formula; symmetry; system; theory; remark; highest zone-center phonon [cm⁻¹]
α-LiAlO2; R-3m; +1% biaxial strain in the (0001) plane; PET-OMat-S (machine-learned potential); without LO-TO splitting; 687